First-principles data

Formula	System	Functional	Remark	Harmonic wavenumber of the band's lowest mode [cm-1]	Harmonic wavenumber of the band's highest mode [cm-1]	Harmonic wavenumber (as seen by a field normal to the surface) [cm-1]	Harmonic wavenumber (as seen by a field parallel to the surface) [cm-1]
otherwise H-covered Si(001)-2×1	band of the antisymmetric deformation of SiH3 bonded to Si (2 modes per cell) at the reacting site after the step Si2H6(g) → Si2H5* + H* (at the two atoms of one dimer (bare Si and bare Ge)), 2.4 nm² cell	r2SCAN+rVV10	the product may have lower forms	934	941	940	934
amorphous SiO2 slab bearing 4.1 OH per square nanometer of surface	band of the antisymmetric C-H stretch of CH3 bonded to N (the higher in wavenumber of 2 such; 4 modes per cell) at the reacting site before the step O-H* + O-Hf(C5H5)(NMe2)2* → (O)2Hf(C5H5)(NMe2)* + HNMe2 (earlier: HfCp(NMe2)3 binds at O-H and loses NMe2 as HNMe2), cell area 1.5 nm²	r2SCAN+rVV10	such values missed their lab check in r2SCAN+rVV10; one small patch, and a learned potential made the glass	3051	3109	3083	3061
β-Si3N4(0001) with 6.0 NH2 and 6.0 NH per nm²	band of the antisymmetric Mo-F stretch of F bonded to Mo (mixed with the motion of the slab's own bonds; the higher in wavenumber of 2 such; 2 modes per cell) at the reacting site after the step N-MoF5* + NH3 → N-MoF4(NH2)* + HF (earlier: MoF6 binds at N-H and loses F as HF; one surface proton had also moved), 1.5 nm² cell	r2SCAN+rVV10	such values missed their lab check in r2SCAN+rVV10; the product may have lower forms; less sure, as it couples to atoms that were held	539	569	539	553